- W(110)/Nb-terminated 211 MAX-structured Nb₂AlC(0001) interface: r2SCAN+rVV10 ideal work of separation (W_sep) 5.79 J/m^2, work of adhesion Wad (at most 2γ_metal) 5.79 J/m^2, contact angle 61.3 °, interlayer distance at the interface 2.43 Å
- cubic CoSi₂(111) on hexagonal NdGa₂(0001): r2SCAN+rVV10 separation work 2.81 J/m^2, shortest interatomic distance across the interface 2.80 Å, junction contact potential 1.63 eV
- Ir(001) on NaTaO3(120) (orthorhombic perovskite structure): r2SCAN+rVV10 interlayer distance at the interface 1.46 Å
- Ir(111)/rutile-structured SnO₂(110) interface: r2SCAN+rVV10 with HSE06 band edges Schottky barrier to the conduction band 0.258 eV